The reaction O-GaEt(OH)* + H2O → O-Ga(OH)2* + C2H6 (co-reactant's ligand exchange; following O-H* + GaEt3 → O-GaEt2* + C2H6 and then O-GaEt2* + H2O → O-GaEt(OH)* + C2H6; the grafted Ga is bonded to one O and one OH of the surface) on α-cristobalite SiO2(101) with 4.9 single silanols per nm² (1.63 nm² cell) was studied in HSE06-D3(BJ)//r²SCAN+rVV10, where its calculated gap of the thin slab with its surface states (before the step) equals 6.35 eV, its highest occupied level of the slab (before the step, relative to vacuum) equals -7.50 eV, its lowest unoccupied level of the slab (before the step, relative to vacuum) equals -1.15 eV, its calculated gap of the thin slab with its surface states (after the step, with any gaseous product gone) equals 6.38 eV, its highest occupied level of the slab (after the step, with any gaseous product gone, relative to vacuum) equals -8.21 eV and its lowest unoccupied level of the slab (after the step, with any gaseous product gone, relative to vacuum) equals -1.83 eV.
Within r²SCAN+rVV10, the etch step H2O2(g) → H2O (near the surface, with no covalent bond to it) + O (on the site's neighbour Ge and a further Ge), with the surface's Ge-Ge parted (the first reaction of H2O2 near the Si-Ge back bond of (*Ge)(*GeH)(*Si)SiH) on (2×1) Si0.5Ge0.5(100) with one hydrogen atom chemisorbed on each atom of the surface dimers (near the site: one Ge that starts bonded to Si at 2.40, Ge at 2.43, Ge at 2.45 and Ge at 2.45 Å, 1.22 nm² cell) (remark: its k-points omit Γ, so the gap may be too wide; one random arrangement of the alloy) is found to have a calculated gap of the thin slab with its surface states (before the step) of 1.68 eV and a calculated gap of the thin slab with its surface states (at the transition state) of 0.51 eV.